First-principles data

r2SCAN+U and HSE06 run on MgSc2MoO6 [P1, no. 1] finished: high-frequency dielectric constant ε∞ = 4.32, ε0 − ε∞ = 11.7, optical refractive index = 2.08, birefringence magnitude = 0.096, sub-bandgap reflectance = 0.123, αe = 14.2 Å³ per formula unit
r2SCAN + spin-orbit coupling run on Ba2NBr [R-3m, no. 166], holes (remark: The undoped crystal's own electrons and holes change the coefficient by 10 μV/K or more up to 10¹⁸ per cm³ at 900 K, and the second set's often at heavier doping and lower temperature too. Those values hang on the gap, and on giving electrons and holes the same relaxation time. r2SCAN usually makes a gap too narrow. HSE06 gives these bands a gap of 1.90 eV) finished: peak thermoelectric power factor per relaxation time at room temperature = 19 ×10¹⁰ W/(m K² s), peak thermoelectric power factor per relaxation time at 600 K = 30 ×10¹⁰ W/(m K² s), peak thermoelectric power factor per relaxation time at 900 K = 35 ×10¹⁰ W/(m K² s)
r2SCAN + spin-orbit coupling run on Ba2SrS3 [Immm, no. 71], holes finished: Seebeck coefficient (1e+18 cm⁻³ doping, 300 K) = 590 μV K⁻¹, Seebeck coefficient (1e+19 cm⁻³ doping, 300 K) = 394 μV K⁻¹, Seebeck coefficient (1e+20 cm⁻³ doping, 300 K) = 218 μV K⁻¹, Seebeck coefficient (1e+21 cm⁻³ doping, 300 K) = 114 μV K⁻¹
r2SCAN+rVV10 run on BaSnS2 [P2_1/c, no. 14], at 300 K finished: size of cubic forces relative to harmonic forces in per cent for classical thermal motion = 22, percent of heat-carrying phonon scattering due to four-phonon processes = 7, wave-like tunneling share of κL in percent = 8
r2SCAN meta-GGA run on Cu2MgSiTeSe3 [Cm] finished: wavenumber ν̃ of the most intense IR line = 395 1/cm, highest infrared intensity among the vibrational modes = 465 km/mol, IR intensity summed over all modes = 1754 km/mol, highest polar longitudinal optical phonon frequency = 414 1/cm
r2SCAN meta-GGA run on RbGd3F10 [P6_3mc, no. 186] finished: magnetic moment = 0.00 μB per atom
DFT (PBEsol) run on Fe7Ni [Im-3m, no. 229] finished: Drude plasma energy ħω_p in the majority-spin channel = 4.9 eV, majority-spin DOS at EF = 0.44 per eV per atom, λep for majority-spin carriers = 0.22, λtr (majority spin) = 0.22, minority-spin plasma energy = 2.1 eV, minority-spin density of states at the Fermi level = 0.57 per eV per atom
r2SCAN+U and HSE06 run on MnV5O12 [C2, no. 5] finished: static k value = 11.6
r2SCAN+rVV10 run on K2CuCl3 [Pnma, no. 62] (remark: without LO-TO splitting) finished: ω_max(Γ) = 242 1/cm
r2SCAN+U run on FePO4·H2O [C2/c, no. 15] finished: average self-force constant of Fe = 273 N/m, average self-force constant of H = 208 N/m, average self-force constant of P = 983 N/m, average self-force constant of O = 379 N/m
HSE06 + spin-orbit coupling run on Ag2HgSnTeS3 [Cm, no. 8] finished: S (undoped, 600 K) = -348 μV K⁻¹, S (undoped, 900 K) = -234 μV K⁻¹
r2SCAN+rVV10 run on Sr6SeS5 [C2/m] finished: frequency of the highest phonon mode = 284 1/cm, ωLO,max at Γ = 284 1/cm, average phonon wavenumber = 156 1/cm, Debye temperature from the mean phonon frequency = 298 K, largest phonon band gap = 0 1/cm, zero-point vibrational energy (ZPVE) = 28.9 meV/atom
r2SCAN meta-GGA run on La2MgSiO6 [R-3, no. 148], at 600 K finished: median mean free path of heat carriers = 1.6 nm, median speed of heat-carrying phonons = 2.9 km/s, median heat-carrier lifetime = 0.73 ps
r2SCAN+U run on Ca2FeNbO6 [P2_1/c, no. 14], at 300 K finished: lattice thermal conductivity κL in the a direction = 5.2 W/mK, lattice contribution to the b-axis thermal conductivity = 4.7 W/mK, κ_lat (c axis) = 5.2 W/mK
r2SCAN+U run on LiCo(SO4)F [P-1] finished: F_vib including zero-point energy at 50 K = 84 meV/atom, F_vib including zero-point energy at 100 K = 83 meV/atom, F_vib including zero-point energy at 200 K = 75 meV/atom, F_vib including zero-point energy at 298 K = 60 meV/atom, F_vib including zero-point energy at 600 K = -19 meV/atom, F_vib including zero-point energy at 1000 K = -175 meV/atom
r2SCAN meta-GGA run on Nd3GaO6 [Cmc21] finished: elastic modulus c11 = 224 GPa, elastic modulus c12 = 82.1 GPa, elastic modulus c13 = 93.4 GPa, elastic modulus c22 = 218 GPa, elastic modulus c23 = 93.5 GPa, elastic modulus c33 = 262 GPa